Q: What does r2SCAN+rVV10 with HSE06 band edges give for a Pd interstitial defect in indium(III) arsenide (with the pure elements as reservoirs) (remark: a lower state may be missing; not checked against measurements)?
A: The defect formation energy E^f for a mid-gap Fermi level is 0.83 eV and the lowest-formation-energy charge state at midgap is 0.00 e.

Task: estimate the hybrid DFT (HSE06) result for a Ti interstitial defect in gallium(III) phosphide (with the pure elements as reservoirs) (remark: a lower state may be missing; a hybrid suits this metal reservoir poorly; not checked against measurements).
Answer: defect formation energy E^f for a mid-gap Fermi level 1.62 eV, lowest-formation-energy charge state at midgap 1 e, E<sub>form</sub> at the VBM (q = +3) -0.31 eV, E<sub>form</sub> at the VBM (q = +2) -0.21 eV, E<sub>form</sub> at the VBM (q = +1) 0.49 eV and E<sub>form</sub> at the VBM (q = 0) 2.56 eV

Task: estimate the rev-vdW-DF2 with HSE06 band edges result for Sb on Sc's site in cubic Sc2O3 in Ia-3 (on the 8a site with 6 O neighbours at a mean 2.12 Å, with the pure elements as reservoirs) (remark: not checked against measurements).
Answer: defect formation energy E^f for a mid-gap Fermi level 6.81 eV and lowest-formation-energy charge state at midgap 2 e

Task: estimate the hybrid DFT (HSE06) result for a Bi substitutional on Si in zinc blende carborundum (with the pure elements as reservoirs) (remark: not checked against measurements).
Answer: defect formation energy E^f for a mid-gap Fermi level 4.99 eV, lowest-formation-energy charge state at midgap 1 e and E<sub>form</sub> at the VBM (q = +1) 3.88 eV

Q: What does r2SCAN+rVV10 with HSE06 band edges give for a Mn interstitial defect in h-boron nitride (with the pure elements as reservoirs) (remark: a lower state may be missing; not checked against measurements)?
A: The defect formation energy E^f for a mid-gap Fermi level is 3.38 eV and the lowest-formation-energy charge state at midgap is 1 e.

Task: estimate the hybrid DFT (HSE06) result for a Ni substitutional on Ga in Al7 Ga1 N8 in No. 8 (an ordered alloy, with the pure elements as reservoirs) (remark: a hybrid suits this metal reservoir poorly; not checked against measurements).
Answer: defect formation energy E^f for a mid-gap Fermi level 2.21 eV, lowest-formation-energy charge state at midgap -1 e, E<sub>form</sub> at the VBM (q = +1) 2.52 eV, E<sub>form</sub> at the VBM (q = 0) 2.66 eV, E<sub>form</sub> at the VBM (q = -1) 4.82 eV and E<sub>form</sub> at the VBM (q = -2) 9.63 eV

Q: What does rev-vdW-DF2 with HSE06 band edges give for a P substitutional on S in 2H-molybdenum(IV) sulfide in No. 194 (with the pure elements as reservoirs) (remark: not checked against measurements)?
A: The defect formation energy E^f for a mid-gap Fermi level is 1.15 eV and the lowest-formation-energy charge state at midgap is -1 e.

Task: estimate the rev-vdW-DF2 with HSE06 band edges result for a Cu interstitial defect in beta-moly disilicide (with the pure elements as reservoirs) (remark: an unsure finite-size correction; a lower state may be missing; not checked against measurements).
Answer: defect formation energy E^f for a mid-gap Fermi level 4.14 eV and lowest-formation-energy charge state at midgap 1 e